Calculated properties

rhombohedral ZnGeSiO5 in #160 / r2SCAN / ρ: 4.01 g cm⁻³ / energy relative to competing phases: 248 meV/atom / cohesive energy per atom: 5.02 eV atom⁻¹
triclinic W2NiO7 in #2 / r²SCAN+U+rVV10 / atomic volume: 11 Å3/atom
MnGeTeO6 in P42nm / r²SCAN+U+rVV10 / calculated band gap: 0.0 eV
rhombohedral TiYN2 in #166 / r2SCAN / net magnetic moment μ: 0.0 μB/atom
orthorhombic Pt2CaSi in #63 / r2SCAN / atomic volume: 18 Å3/atom
rhombohedral Tc3Ti5La8O28 in #166 / r²SCAN+U / net magnetic moment μ: 0.0 μB/atom
ZnAl2Se4 in Fd-3m / r2SCAN / shear modulus of elasticity: 39 GPa / Young's modulus: 100 GPa
monoclinic WRuO4N in #15 / r²SCAN+rVV10 / formation energy per atom: -1.4 eV atom⁻¹
C15 Ni2Ca / r2SCAN (remark: the magnetic order is undecided) / net magnetic moment μ: 0.1 μB/atom
AlMoO3 in R-3 / the RPA on the spins' coupling (on r²SCAN+U's orbitals) / E_AFM − EFM (RPA): -742 meV per magnetic atom
TiV2Al in I4/mmm / PBEsol / net magnetic moment μ: 0.0 μB/atom
orthorhombic CoKCsH3 in #58 / r2SCAN (remark: the magnetic order is undecided) / site magnetic moment (max.): 1.16 μB / Js: 0.09 T / magnitude of the spin polarization at the Fermi level: 33 % / energy of the lowest non-ferromagnetic order relative to the ferromagnetic state: 0.4 meV per magnetic atom
FeRuSi2 in P21 / r2SCAN / K0: 202 GPa
FeSi3P5 in P1 / r²SCAN+rVV10 / atomic volume: 16 Å3/atom
monoclinic GaBa2Se3 in #15 / r2SCAN / net magnetic moment μ: 0.0 μB/atom
Pd4Al3Ge in R3 / r2SCAN / K0: 161 GPa
triclinic IrSnPtS5 in #2 / r²SCAN+rVV10 / atomic volume: 21 Å3/atom
Au2O3 in P-1, no spin / r2SCAN / ρ: 11.14 g cm⁻³ / cohesive energy per atom: 3.13 eV atom⁻¹ / DOS(EF): 0.326 per eV per atom; vs measured: Au2O3 (Fdd2): density = 10.61 g/cm³
TlNiInI6 in C2/c / r²SCAN+U / net magnetic moment μ: 0.0 μB/atom
Li6LaAs3 in P2/c / r2SCAN / formation energy per atom: -1.0 eV atom⁻¹
tetragonal Al7NiLa2 in #109 / r2SCAN / net magnetic moment μ: 0.0 μB/atom
tetragonal FeMnB in #127 / r2SCAN / formation energy per atom: -0.2 eV atom⁻¹
orthorhombic CuTaSi(210) surface in #62 / r2SCAN / surface energy γ: 2.0 J m-2
rhombohedral ordered Hg0.5Zn0.5O in #166 / r2SCAN (remark: the crystal is unstable) / energy to release solid Zn: 3.04 eV per Zn atom